Calculated properties

formula, space group, method, remark, lowest q = 0 optical phonon frequency ν_opt (minus sign if imaginary) [cm-1]
ReMo₃S₈, Imm2, GFN1-xTB (tight binding), doubtful: it relaxed to a cell whose proportions differ from the given one's by over 8%, 18.35